RPBE//rev-vdW-DF2 run on reaction MoCp(CO)2(NO)* → MoCp(CO)2* + NO* on Mo(110) precovered with 4.6 NH per nm², 1.75 nm² of surface per periodic cell (remark: the saddle has no imaginary mode on a rigid slab; a lower path, on which other bonds change too, may exist) finished: transition-state energy relative to the gas-phase reactant = -1.73 eV, change in apparent activation energy relative to the clean surface, both measured from the gas phase = 1.22 eV
r²SCAN+rVV10//rev-vdW-DF2 run on the reaction CH3CH2OH* → CH3CH2O* + H* on Ru(0001) precovered with 3.1 Me-amd per nm², 1.59 nm² cell, Me-amd: N,N'-dimethylacetamidinate (remark: the same calculation in rev-vdW-DF2 missed its lab check on clean surfaces' barriers; any barrier to entering the layer is left out) finished: transition-state energy relative to the gas-phase reactant = 0.06 eV